Crystal, Symmetry, Case, Functional, Remark, Surface formation energy [J/m²]
(100)-oriented AlLa4S3 surface, "Pm-3m, no. 221", -, PBEsol, -, 0.69
W3Mo, Pm-3n, (100) surface, r²SCAN+rVV10, -, 3.84
FeCoBe2, I4/mmm, (001) surface, r2SCAN, -, 2.37
(01-15)-oriented Zr2B2N surface, "R-3m, no. 166", -, r2SCAN, -, 2.03
(001)-oriented Cs2GeO3 surface, "C2/m, no. 12", -, r2SCAN, -, 0.26
(0001)-oriented In2TlI3 surface, "P-3m1, no. 164", -, r²SCAN+rVV10, -, 0.24
Al9Sb5Te6, Pmm2, (011) surface, r²SCAN+rVV10, perhaps lowered by a distortion, 0.55
(011)-oriented Sc6O5N surface, "Pmmm, no. 47", -, r2SCAN, -, 1.38